diamond (carbon), defect pair of interstitial H and a substitutional Ge atom (H(i)–Ge(C)), charge +1, C1 symmetry, atom: the defect's H, with 2 C as neighbours
functional: r²SCAN
Einstein wavenumber ν̃_E in the stiffest direction with the remaining atoms held fixed: 3104 1/cm
middle principal Einstein frequency of the atom with the rest of the lattice held fixed: 1340 1/cm
lowest vibrational wavenumber from the single-atom partial Hessian (all other atoms frozen): 520 1/cm

pristine rutile SnO2(110) after substitution of 2 F for each of 2.3 O/nm², cell area 1.29 nm²
functional: r2SCAN+rVV10
remark: sensitive to the slab's thickness
pre-modification mean Bader charge of surface Sn that becomes bonded to 1 added F: 2.55 e
avg. Bader partial charge, surface Sn carrying 1 added F, after modification: 2.63 e
mean d(Sn–O) of intact back bonds, pre-modification, surface Sn receiving 1 added F: 2.081 Å
average backbond length to O after the modification for surface Sn bound to 1 of the added F (intact backbonds only): 2.069 Å

clean TiN(100), N atom (in C2H6N; bonded to 2 C, and to Ti of the surface) of the adsorbed product of the step SiH(NMe2)3 → SiH(NMe2)2* + NMe2*, 0.86 nm⁻² coverage
functional: r2SCAN+rVV10
remark: the program warned about the relaxation's electronic state; the product may have lower forms
internuclear distance of the nitrogen-carbon bond: 1.44 Å
d(N–Ti_surf): 1.94 Å
z coordinate relative to the highest non-hydrogen atom of the slab without adsorbate: 2.1 Å

ligand-exchange reaction (cod)Ru(CH2CHCH2)2 + Si2H6 → (cod)RuH(CH2CHCH2) + CH2CHCH2SiH2SiH3 in the gas phase, cod: 1,5-cyclooctadiene
functional: transition-state theory with Eckart tunneling on PBE0-D3(BJ)//ωB97X-D3(BJ)
remark: not checked against measurements
log10 of the high-pressure-limit rate constant (cm³ molecule⁻¹ s⁻¹) at 100 °C: -28.4
log10 of the high-pressure-limit rate constant (cm³ molecule⁻¹ s⁻¹) at 200 °C: -25.5
log10 of the high-pressure-limit rate constant (cm³ molecule⁻¹ s⁻¹) at 300 °C: -23.5
log10 of the high-pressure-limit rate constant (cm³ molecule⁻¹ s⁻¹) at 400 °C: -22.2

gaseous MnCp(CO)2(NH3), name: amminedicarbonyl(cyclopentadienyl)manganese
functional: PBE0-D3(BJ)//ωB97X-D3(BJ)
remark: not checked against measurements
vertical ionisation energy (VIE): 6.44 eV
VDE of the anionic complex of weakly interacting fragments: 1.84 eV

Zn_i at the a-SiO2/a-InGaZnO4 interface (model no. 2), 0.7 Å inside a-SiO2 from interface 1, O coordination number 4 (q = +2) and 4 (q = 0)
functional: HSE06
remark: one site in one model; one charge is only metastable; includes a wider rearrangement of the stack; this method missed its lab check
Fermi level above the amorphous SiO2 VBM at which charge states +2 and 0 have equal formation energy: 4.09 eV
conduction band minimum of amorphous SiO2 minus the (+2/0) charge transition level: 3.39 eV

monoclinic HfO2 (space group P21/c), Al on Hf's site next to Sc on Hf's site, charge -1, spin 1/2, about C1 symmetry, nucleus: O with 1 Al at 1.87 Å, 1 Hf at 2.12 Å and 1 Sc at 2.76 Å, with the most spin
functional: r2SCAN on HSE06 geometries
remark: this charge is never the stable one; in a test radical the isotropic part was over 25% off the all-electron value
¹⁷O isotropic hyperfine coupling constant: -85.6 MHz
¹⁷O anisotropic hfi parameter (A∥ − a)/2: -92.7 MHz

perovskite BaTiO3/BaZrO3 (111) superlattice, alternating 3 and 1 cation layers, stress-free, space group P1, pseudocubic axes with a ≤ b ≤ c
functional: PBEsol
remark: not checked against measurements; functionals give different space groups
cell length a: 4.023 Å
lattice parameter b: 4.027 Å
lattice constant c: 4.041 Å
formula-unit volume: 65.49 Å3
average bond angle at the anions bridging octahedra: 175.0 °
max(abs(α − 90°), abs(β − 90°), abs(γ − 90°)): 0.1 °

free-standing (10-10)-cut membrane of corundum-structured Ga2O3 (R-3c) comprising 13 cationic layers, indexed with a = 5.0 Å, b = 5.0 Å, c = 13.4 Å, no adsorbates
functional: r2SCAN+rVV10
remark: not checked against measurements
mean bond length in cation plane 7 from each surface, averaged over both sides: 1.982 Å

atomic S on the Si-terminated MnP-type RhSi(011) surface, lattice parameters ordered b < a < c, 1.3 atoms nm⁻² S, most stable position
functional: rev-vdW-DF2
remark: this method missed its lab check on pure metals
ΔE_ads for H2S(g) + * → S* + H2(g) (negative if exothermic): -1.05 eV

wurtzite-phase Al0.86B0.14N(0001) layer between two molybdenum (111) contacts held at the same potential, film thickness: 8 cation planes, alloy order: zigzag minority-cation chains, electrodes: bcc Mo strained to the film, interfaces: abrupt, single domain
functional: TASK on r2SCAN+rVV10 geometries
remark: not checked against measurements
E⊥ in the film (normal to the film plane, negative if opposing P): -5.3 MV/cm

(0001) surface of α-quartz SiO2 at 9.7 F nm⁻², after substitution of 2.1 O nm⁻² by 2 F apiece, cell area 1.44 nm²
functional: r2SCAN+rVV10
back bonds broken per computational cell: 0

β-phase Si3N4(0001) at coverages of 6.0 NH2 nm⁻² and 6.0 NH nm⁻², reaction N-W(NtBu)2(NMe2)* + NH3 + NH3 → N-W(NtBu)2(NH2)* + HNMe2 + NH3 (co-reactant's ligand exchange; following N-H* + W(NtBu)2(NMe2)2 → N-W(NtBu)2(NMe2)* + HNMe2; the grafted W is bonded to one NH of the surface), simulation cell of area 1.50 nm²
functional: HSE06-D3(BJ)//r2SCAN+rVV10
lowest unoccupied energy level of the product slab with respect to vacuum, without any gaseous by-product: -0.89 eV

CH3OH* dissociation to CH3O* + H* on CH2CHCHCH2/Ru(0001) with 2.0 CH2CHCHCH2 species/nm², A = 1.02 nm²
functional: harmonic transition-state theory on RPBE//rev-vdW-DF2
remark: any barrier to entering the layer is left out
log10 of the reactive sticking probability at 300 °C, assuming no blocking by the layer: -9.7

H-saturated Si(100)-2×1 (two H per dimer, one on each Si), band of the skeletal bend at Si bonded to C, two O and Si (the 2nd highest in wavenumber of 3 such; one mode per cell) at the reacting site after the step Si-H* + SiPh(OMe)3 → Si-SiPh(OMe)2* + MeOH, simulation cell of 1.2 nm²
functional: rev-vdW-DF2
remark: the product may have lower forms
vibrational frequency in the harmonic approximation: 421 1/cm

reaction of the F⁻ anion with the silicon nitride model compound SiF3-NHSiF3 to break the Si–N bond under aqueous conditions, with 3 extra explicit water molecules and 1 M etchant, via an associative route
functional: r2SCAN-D4/SMD//B3LYP-D4
remark: this method missed its lab check; the change with temperature is unreliable; ωB97M-V's Si-N barriers are far below those from measured etch rates
log10(k_Eyring/s⁻¹) per bond at 80 °C with 1 mol/L etchant: 6.3

clean InN(000-1)-(2×2) with In adatoms, reaction NH3(g) → NH2* + H* (dissociative adsorption; NH2 goes to the In adatom and H to the N rest atom) at an adatom and the nearest rest atom (bare In and bare N), surface supercell of 1.30 nm²
functional: RPBE//r2SCAN+rVV10
remark: not checked against measurements
binding energy before reaction (negative if bound): -0.61 eV
E_rxn (product vs. separated reactants): -2.00 eV

3/4-ML F-covered GaN(0001) (ML = one F per top Ga), ligand transfer F* + TiCl4 → Cl* + TiFCl3, which hands Cl to a top Ga atom (originally bonded to 3 N and 3 F), cell area 1.40 nm²
functional: r2SCAN+rVV10
remark: other bonds change too; the polar slab has an unscreened field; the saddle may be that of another motion
ZPE correction to the activation energy from the adsorbed state: 0.01 eV
change in zero-point energy from the separated reactants to the transition state: 0.04 eV

α-alumina (space group R-3c, #167), substitutional Nb on the Al site (Nb(Al)), charge 0, spin 1, about C3 symmetry, nucleus: Al with 6 O at 1.82 to 1.99 Å, 3.24 Å from the atom with the most spin, mean of 3 alike
functional: HSE06
remark: the isotropic part lacks core polarization
smallest-magnitude principal value of the ²⁷Al hyperfine tensor: 7.01 MHz
intermediate-magnitude principal value of the ²⁷Al hyperfine tensor: 7.45 MHz
largest-magnitude principal component of A(²⁷Al): 9.24 MHz

reaction Rh(EtCp)(chd)* → Rh(EtCp)* + chd* on Rh(211) precovered with 7.9 NH per nm², 1.78 nm² cell, chd: 1,3-cyclohexadiene
functional: r2SCAN+rVV10//rev-vdW-DF2
remark: the same calculation in rev-vdW-DF2 missed its lab check on clean surfaces' barriers; any barrier to entering the layer is left out; the slab's lower magnetic state isn't used
Ea,app (from the gas-phase reactant): -0.64 eV

gas-phase reaction of TaBr5 with (CH3)2NNH2 to form Ta(CH3N(CH3)NH)Br4 by proton transfer and HBr elimination
functional: PW6B95-D3(BJ)//ωB97X-D3(BJ)
remark: the same calculation in ωB97M-V missed its lab check on transition metals' reaction enthalpies
heat of reaction ΔH at 298 K: -29.0 kJ mol⁻¹

transition state in the aqueous oxidation of the Si-Si bond of Si(OH)-Si at a corner of a ten-atom cage cut from silicon and capped with H, as on a (111) face (a cluster model of silicon) by ClO⁻, 3 further explicit waters, etchant at 1 mol/L, one-step oxidation; at this point: 2 Si-O bonds form, Si-Si breaks and O-Cl breaks
functional: B3LYP-D4/C-PCM
Si-Si bond distance (bond to the leaving group): 2.358 Å
imaginary frequency (absolute value): 98 1/cm
forming Si–O bond distance: 2.252 Å
forming bond–leaving group bond angle: 81 °

HZO (space group Pc, #7), defect pair of substitutional La on the Hf site and substitutional F on the O site (La(Hf)–F(O)), polar orthorhombic phase, Hf and Zr in alternate (001) planes, charge +1, spin 1/2, on the O site with 1 Hf and 2 Zr at a mean 2.11 Å, about C1 symmetry, nucleus: O with 1 O at 2.07 Å, 2 Hf at 2.20 to 2.25 Å and 2 Zr at 2.21 to 2.35 Å, 2.07 Å from the atom with the most spin
functional: PBEsol on HSE06 geometries
remark: a lower, rearranged state exists
¹⁷O isotropic hyperfine coupling constant: -48.0 MHz
¹⁷O anisotropic hfi parameter (A∥ − a)/2: -57.4 MHz
¹⁷O quadrupolar coupling constant CQ: -5.28 MHz
Voronoi atomic spin population ρ: 0.362 electrons

aluminum nitride, defect pair of substitutional O on the N site and substitutional B on the Al site (O(N)–B(Al)), charge state 0, total spin 1/2, point group approx. Cs
functional: PBEsol on HSE06 geometries
N↑ − N↓ summed over all Al atoms: 0.28 electrons
N↑ − N↓ summed over all B atoms: 0.44 electrons
N↑ − N↓ summed over all N atoms: 0.28 electrons
N↑ − N↓ summed over all O atoms: 0.00 electrons